Calculations on the monoclinic AgPd7O12 (100) surface [No. 10] with RPBE yield a ΔE_ads(OH) at the RPBE level of 0.96 eV, a ΔE_ads(OOH) at the RPBE level of 4.01 eV and an E_ads(OH) − E_ads(OOH) (RPBE) of -3.05 eV.